Calculated properties

bare monoclinic ZrO2(-111), C atom (bonded to 3 H and C; one of 2 alike) of intact adsorbed iPrOH, coverage 0.75 per nm² | HSE06 ΔSCF on r²SCAN+rVV10 geometries (remark: not checked against measurements) | core-level C 1s binding-energy shift (relative to C bonded to 3 H and C in gaseous iPrOH, a mean over 2 such atoms) -0.36 eV